* MgO (Fm-3m), recoiling Mg atom, bonded to 6 O, 184-atom cell at 0 K, kicked about 3° off [111], 52° from pointing at a bonded neighbour, on a line that passes 0.2 Å from the O atom 3.6 Å ahead, one trajectory after a recoil of 67.5 eV: r²SCAN molecular dynamics number of vacant Mg sites left 0.00, number of vacant O sites left 1, number of atoms left out of place (interstitial, shifted or on another element's site) 2, number of atoms that took a like atom's site 1, final distance of the struck atom from its site 0.0 Å